We ran r2SCAN on a free-standing 0.77 nm diameter [001] nanowire of WSi2 (I4/mmm) (27 atoms per repeat, as W9Si18) (remark: magnetic here, unlike the bulk, perhaps spuriously; not relaxed again in its lowest spin state; another spin state competes) and found that its Fermi-level DOS per atom is 0.693 states/(eV atom).
When a SrTiO3-based perovskite alloy with 1 Nb on the Ti sublattice and 1 N on the O sublattice per 8 formula units (zero-stress geometry in P1, lowest-energy atomic arrangement found, axes chosen so that apc ≤ bpc ≤ cpc) is calculated with PBEsol (remark: not checked against measurements), the a is 3.889 Å, the unit-cell edge length b is 3.891 Å, the cell parameter along the c axis is 3.956 Å, the V per formula unit is 59.86 Å^3, the average cation–anion–cation bond angle between linked octahedra is 168.7 deg and the max(abs(α − 90°), abs(β − 90°), abs(γ − 90°)) is 0.1 deg.